Formula, Space group, Functional, Remark, Result
Cu(111)/Sr-ended SrSnO3(010), -, r2SCAN+rVV10, -, equilibrium interface separation d_eq 2.42 angstrom
"BaTiO3(010) [Amm2] on a CuGaSe2(101) [I-42d] substrate, coincidence cell 2", -, r2SCAN+rVV10, -, work of separation (WoS) 0.799 J m-2; shortest nearest-neighbor distance across the interface 1.89 angstrom; interface dipole potential -1.11 eV
"MgB2(0001) [P6/mmm] on a ZrMo2O8(001) [C2/c] substrate, coincidence cell 2", -, r2SCAN+rVV10, this method failed a lab check: work of separation, work of separation (WoS) 2.77 J m-2
PrPt2(111) [Fd-3m] on a Ti5Se4(100) [I4/m] substrate, -, r2SCAN+rVV10, -, work of separation (WoS) 1.61 J m-2; shortest nearest-neighbor distance across the interface 2.34 angstrom; ΔΦ (PrPt2 relative to Ti5Se4) 0.532 eV
AlN(11-20) [P63mc]/BeAl2O4(101) [Pnma], -, r2SCAN+rVV10 with HSE06 band edges, -, E_v(AlN) - E_v(BeAl2O4) 1.92 eV; E_c(AlN) - E_c(BeAl2O4) -0.844 eV
"TiCoSb(110) [F-43m] on a GeTe(110) [Fm-3m] substrate, coincidence cell 4", -, r2SCAN+rVV10, -, work of separation (WoS) 1.66 J m-2; shortest nearest-neighbor distance across the interface 2.38 angstrom; interface dipole potential -0.569 eV
TaC(100) [Fm-3m]/BaCu2O2(112) [I41/amd] interface, -, r2SCAN+rVV10 with HSE06 band edges, this method failed a lab check: a barrier's change between two metals on one substrate, electron injection barrier 0.913 eV; hole injection barrier 1.67 eV
Zr3GeN, Cmcm, DFT (r2SCAN), -, exothermicity of the reaction with Mg(s) 0.00 eV per Mg atom; weight gain in the first step of magnesium uptake 0.0 %
bilayer with HfS2 on top of HfSe2, -, HSE06 with r2SCAN's spin-orbit shift, -, theoretical band gap E_g of HfSe2 1.13 eV; theoretical band gap E_g of HfS2 2.01 eV
Ge/Si0.15625Ge0.71875Sn0.125 heterojunction on a (001) Si0.03Ge0.97 substrate, -, HSE06 with spin–orbit coupling, -, E_v(Ge) - E_v(Si0.15625Ge0.71875Sn0.125) -0.112 eV; theoretical band gap E_g of Ge 0.715 eV
P63mc ZnO(11-20) on Cmcm InPO4(011), -, r2SCAN+rVV10, -, work of separation (WoS) 1.17 J m-2; shortest nearest-neighbor distance across the interface 1.93 angstrom; interface dipole potential -0.488 eV
Mo3B2(201) [P4/mbm]/HfO2(110) [Fm-3m] interface, -, r2SCAN+rVV10 with HSE06 band edges, this method failed a lab check: a barrier's change between two metals on one substrate, electron injection barrier 1.71 eV; hole injection barrier 3.72 eV